{"formula": "SbSe3Te4Y8", "sg": "R-3m", "case": "neutral selenium vacancy, 32-site supercell, all Δμ = 0 relative to the elemental phases", "xc": "SOGGA11", "remark": "doubtful: it includes the strain energy of another functional's geometry", "E_form [eV]": 4.4}
{"formula": "CoSi3Zr", "sg": "Cmmm", "case": "neutral silicon vacancy (site 3 of 3), 50-site supercell, all Δμ = 0 relative to the elemental phases", "xc": "LDA", "remark": "doubtful: it includes the strain energy of another functional's geometry", "E_form [eV]": 2.8}